SrCaAg2O4 in P-1, triclinic
functional: DFT (LDA)
atomic volume: 13.6 A^3/atom

TlSbTeO6 in P312, trigonal
functional: hybrid DFT (HSE06)
atomic volume: 17.0 A^3/atom

CdZn2S3 in Cc
functional: PET-OMat-S (machine-learned potential)
atomic volume: 22.0 A^3/atom

MoWSi3C5 in Cm
functional: DFT (PBEsol)
atomic volume: 11.4 A^3/atom

Hf2ZrAuN in P4/mmm, tetragonal
functional: hybrid DFT (HSE06)
atomic volume: 17.1 A^3/atom

Mg3Cd2BeS3Te3 in Cm, monoclinic
functional: DFT (r2SCAN)
atomic volume: 26.7 A^3/atom

Ti2SnPtSe8 in C2/m, monoclinic
functional: r2SCAN+D3(BJ)
atomic volume: 22.9 A^3/atom

La12PdAuIn4 in P-62m
functional: HISS
atomic volume: 32.8 A^3/atom

Fe4Pt3Pd2 in C2/m, monoclinic
functional: r2SCAN+rVV10
atomic volume: 13.9 A^3/atom

Ti8V4PdAu3 in Cm, monoclinic
functional: PET-OMAD-S (machine-learned potential)
atomic volume: 15.1 A^3/atom

FeTi2Si2 in C2/m
functional: PET-OMat-S (machine-learned potential)
atomic volume: 14.0 A^3/atom

Sc2SnN in R-3m
functional: r2SCAN+D3(BJ)
atomic volume: 16.7 A^3/atom

Rb2SnBr2Cl4 in I4/mmm, tetragonal
functional: DFT (LDA)
atomic volume: 27.4 A^3/atom

Sn3Ge4C in R3m
functional: DFT (PBEsol)
atomic volume: 23.6 A^3/atom

Ta4MoVC6 in C2/m
functional: DFT (PBEsol)
atomic volume: 10.5 A^3/atom

rubidium hexafluoroscandate in Fm-3m, cubic
functional: DFT (r2SCAN)
atomic volume: 19.8 A^3/atom